Calculated properties

r2SCAN-L run on ZrPt4HgAu3 (Fmm2) (remark: doubtful: it includes the strain energy of another functional's geometry) finished: energy relative to the composition-weighted average of ZrPt4Au4 and ZrPt4Hg4 in their I4/mmm forms = -5.957 meV per atom